Computed values

Compound	Space group	Case	Method	Result
Na2InPS4	I-42m, tetragonal	-	PBEsol	hole mass (harmonic mean over directions) 1.511 m_e
Hf2TiN2	R-3m, rhombohedral	+1.12% shear strain between [0001] and [1-100]	PBEsol	lowest optical phonon at the zone centre (negative if imaginary) 78.21 cm⁻¹
SnGe7C2	I-4m2	+2% biaxial strain in the (100) plane, other dimensions held	PBEsol	lowest optical phonon at the zone centre (negative if imaginary) 36.35 cm⁻¹
CoNiAgIr	Pmm2, orthorhombic	+1% uniaxial strain along [010]	r2SCAN	volume 14 Å³ per atom